clean Si(100)-p(2×2) surface with asymmetric dimers, surface Si atom (bonded to 3 Si, and to N of the adsorbate; 0.2 Å below the adsorbate-free surface's top heavy atom) beside reacted SiH3(NMe2) (split into SiH3 (on Si) and C2H6N (on Si)), adsorbed at an areal density of 0.85/nm²
functional: r²SCAN ΔSCF on r²SCAN+rVV10 geometries
remark: its lab check passed, but had no case like this; other products may be lower
core-level Si 2p3/2 binding energy (from the vacuum level of the adsorbate-free surface, calibrated to one measured line): 104.88 eV
core-level Si 2p3/2 binding-energy shift (relative to the substrate's own line): 0.63 eV
initial-state part of the Si 2p3/2 shift (relative to the substrate's own line): 0.36 eV
final-state (screening) part of the Si 2p3/2 shift (relative to the substrate's own line): 0.27 eV

α-cristobalite SiO2(101) with 4.9 single silanols per nm², surface Si atom (bonded to 3 O, and to F of the adsorbate; 1.8 Å below the adsorbate-free surface's top heavy atom) beside reacted PF5 (split into F4HOP (with OH from the slab, with no bond to the surface) and F (on Si)), coverage 0.61 per nm²
functional: r²SCAN ΔSCF on r²SCAN+rVV10 geometries
remark: its lab check passed, but had no case like this; other products may be lower
core-level Si 2p3/2 binding energy (from the vacuum level of the adsorbate-free surface, calibrated to one measured line): 109.07 eV
core-level Si 2p3/2 binding-energy shift (relative to the substrate's own line): 0.43 eV
initial-state part of the Si 2p3/2 shift (relative to the substrate's own line): 0.22 eV
final-state (screening) part of the Si 2p3/2 shift (relative to the substrate's own line): 0.21 eV